Zn4Sn2SiGeN8 in P1 was studied in DFT-LDA, where its hole mass (harmonic mean over directions) equals 0.525 m_e.
YScF6 in Fm-3m, No. 225 was studied in DFT-LDA (remark: doubtful), where its hole mass (harmonic mean over directions) equals 4.034 m_e.
LaScTa2O8 in I-4 was studied in GGA-PBEsol, where its hole mass (harmonic mean over directions) equals 1.730 m_e.
SnGe2SiO8 in Pm was studied in DFT-LDA, where its hole mass (harmonic mean over directions) equals 1.349 m_e.
Within BLYP, YInGa4Al2N8 in Cm, No. 8 (remark: doubtful) is found to have a hole mass (harmonic mean over directions) of 1.931 m_e.
An atomically thin sheet of 3R-WS2 (4-layer stack) was studied in PBE+D3(BJ), where its hole mass (harmonic mean over directions) equals 0.644 m_e.
ordered GaTe0.5Se0.5 in Cm, No. 8 was studied in PBE+D3(BJ), where its hole mass (harmonic mean over directions) equals 0.307 m_e.
LuAlO3 in R3c was studied in r²SCAN (remark: doubtful), where its hole mass (harmonic mean over directions) equals 0.926 m_e.
An atomically thin sheet of orthorhombic GeS (2-layer stack) was studied in rev-vdW-DF2 (remark: doubtful), where its hole mass (harmonic mean over directions) equals 1.397 m_e.
Sn2Si2SO7 in Cm, No. 8 was studied in GGA-PBE, where its hole mass (harmonic mean over directions) equals 1.050 m_e.
An atomically thin sheet of ordered GaSe0.5S0.5 in R3m, No. 160 (3-layer stack) was studied in GGA-PBE, where its hole mass (harmonic mean over directions) equals 3.171 m_e.
ordered In0.125Ga0.125Al0.75P0.75As0.25 in Cm, No. 8 was studied in GGA-PBEsol, where its hole mass (harmonic mean over directions) equals 0.268 m_e and its energy of mixing from GaAl3P3As and InAl3P3As in the R3m structure equals -1.484 meV/atom.
VSn3O8 in Immm was studied in r²SCAN (remark: doubtful), where its hole mass (harmonic mean over directions) equals 3.151 m_e.
ordered Sc2.5In0.5YN4 in Pm, No. 6 was studied in optB88-vdW, where its hole mass (harmonic mean over directions) equals 0.446 m_e.
Within DFT-LDA, TiSiO4 in Cmmm, No. 65 is found to have a hole mass (harmonic mean over directions) of 1.741 m_e, a shear modulus (Hill average) of 155.1 GPa and a Young's modulus (Hill average) of 391.8 GPa.
CoAsS in P2_13, No. 198 was studied in GGA-PBEsol, where its hole mass (harmonic mean over directions) equals 0.472 m_e.
Within GGA-PBE, Sc2InAlGaN5 in C2/m is found to have a hole mass (harmonic mean over directions) of 0.685 m_e.
Within optB88-vdW, SnCSi10 in C222, No. 21 (remark: doubtful: the gap is so narrow that the bands may be inverted) is found to have a hole mass (harmonic mean over directions) of 0.319 m_e.
Within GGA-PBEsol, ordered BeZn1.5Cd0.5Te3 in P1, No. 1 is found to have a hole mass (harmonic mean over directions) of 0.241 m_e, a shear modulus (Hill average) of 25.75 GPa, a Young's modulus (Hill average) of 66.19 GPa, a highest zone-centre vibration of the computed cell of 458.1 cm⁻¹, an energy of mixing from BeZn2Te3 and BeCd2Te3 in the Imm2 structure of 4.554 meV/atom and a Poisson's ratio (Hill average) of 0.285.
Within GGA-PBEsol, 1T-HfS2 in P-3m1 is found to have a hole mass (harmonic mean over directions) of 0.781 m_e.
Within GGA-PBEsol, an atomically thin sheet of ordered In0.5Ga0.5S in R3m, No. 160 (1-layer slab) is found to have a hole mass (harmonic mean over directions) of 3.282 m_e.
Within r2SCAN+D3(BJ), InTe in R3m, No. 160 is found to have a hole mass (harmonic mean over directions) of 0.185 m_e. When InTe (tetragonal, I4/mcm) is measured, the hole mass is 0.26 m_e.
CdTaVO6 in Cm, No. 8 was studied in GGA-PBEsol (remark: doubtful), where its hole mass (harmonic mean over directions) equals 1.296 m_e.
ordered Zn0.25Cd0.75S0.75Se0.25 in Cm, No. 8 was studied in GLLB-SC, where its hole mass (harmonic mean over directions) equals 0.415 m_e.
ZrGe2Si3N8 in Pm, No. 6 was studied in PW91, where its hole mass (harmonic mean over directions) equals 1.319 m_e.
GeHfSiN4 in Pm, No. 6 was studied in GGA-PBEsol (remark: doubtful), where its hole mass (harmonic mean over directions) equals 1.546 m_e.
Within GLLB-SC, ordered Mg0.5Zn0.5Sn0.5Ge0.5N2 in P1, No. 1 is found to have a hole mass (harmonic mean over directions) of 0.523 m_e.
Within r²SCAN, a sheet of In3Ga3Se4Te2 is found to have a hole mass (harmonic mean over directions) of 0.317 m_e.
Within PBE+rVV10L, HfSn2S2Se4 in Cm, No. 8 (remark: doubtful) is found to have a hole mass (harmonic mean over directions) of 0.320 m_e.
Within rSCAN, an atomically thin sheet of 3R-MoS2 in R3m, No. 160 (1-layer slab) (remark: doubtful) is found to have a hole mass (harmonic mean over directions) of 2.954 m_e.
Within PBE+D3(BJ), a sheet of Sn3GeSe8 in P-3m1 (2 layers) (remark: doubtful: the gap is so narrow that the bands may be inverted) is found to have a hole mass (harmonic mean over directions) of 0.341 m_e.
ordered YSc0.5Al0.25In0.25N2 in Pm, No. 6 was studied in GGA-PBEsol, where its hole mass (harmonic mean over directions) equals 0.645 m_e.